First-principles data

Formula & System & Method & Remark & C_Q (e²qQ/h) of ¹⁷O [MHz] & Asymmetry parameter η of the electric field gradient tensor \\
\hline
amorphous In-Zn-O with In:Zn = 5:1 & O atom (bonded to 4 In; 2.63 Å from the defect) at interstitial H (charge -1; as a hydroxyl; nearest metals In at 2.4 Å, In at 2.6 Å, In at 2.6 Å, In at 2.9 Å and In at 3.0 Å) & r2SCAN meta-GGA & such values missed their lab check; a learned potential made the glass; it may ionize in a larger cell; metals trap two of the electrons, and in HSE06 such forms are almost never as stable as charge +1; includes a lasting rearrangement of the glass & -2.58 & 0.45 \\